Computed values

Compound  System  Method  DOS within ~0.2 eV of E_F [states/eV per atom]  Spin polarization near E_F [%]  Maximum spin magnetic moment on a single atom [Bohr magnetons]
C38-type MnAlGe  (100) surface, t_film = 7.7 Å  DFT-PBEsol  0.642  -10.12  2.592